According to r²SCAN+rVV10, tetragonal P42/nmc ZrO2 co-doped with Sc on 6.25% of cation sites and Cl on 3.12% of anion sites (fully relaxed Zr30Sc2O62Cl2 supercell, one special quasi-random structure) (remark: the tetragonal cell is distorted, and is tetragonal only on average) has an ECN of Sc of 5.7, an average length of bonds to Sc of 2.121 Å, an ECN of Zr of 6.3, an average length of bonds to Zr of 2.142 Å, an ECN of O of 3.2 and an average length of bonds to O of 2.140 Å.